Simulation summary

At the r2SCAN+U+rVV10 level, Ca4Fe9O17 (P1, No. 1) shows a formation energy of -2.14 eV per atom.
At the r2SCAN meta-GGA level, PrGaC (C2/m, No. 12) shows a formation energy of -0.55 eV per atom.
According to r2SCAN meta-GGA, TbSF (P4/nmm, No. 129) has a formation energy of -3.38 eV per atom.
At the HSE06 hybrid DFT level, Ag3SbSe2S2 (C2, No. 5) shows a formation energy of -0.20 eV per atom.
According to r2SCAN meta-GGA, LiHf3N4 (I4/mmm, No. 139) has a formation energy of -1.81 eV per atom.
According to r2SCAN meta-GGA, Zr3Te (I-4, No. 82) has a formation energy of -0.58 eV per atom.
At the rev-vdW-DF2 level, Y4As3 (R-3m) shows a formation energy of -1.35 eV per atom.
According to r2SCAN+rVV10, ZnSc2O4 (Fd-3m, No. 227) has a formation energy of -3.23 eV per atom.
At the HSE06 hybrid DFT level, La2ZrO5 (Pnma) shows a formation energy of -3.59 eV per atom.
According to r2SCAN meta-GGA, L12 Pd3Au has a formation energy of -0.06 eV per atom.
At the r2SCAN+rVV10 level, SnSb3 (R-3m) shows a formation energy of 0.00 eV per atom.
At the r2SCAN meta-GGA level, SrCa3Ni (P-1, No. 2) shows a formation energy of -0.01 eV per atom.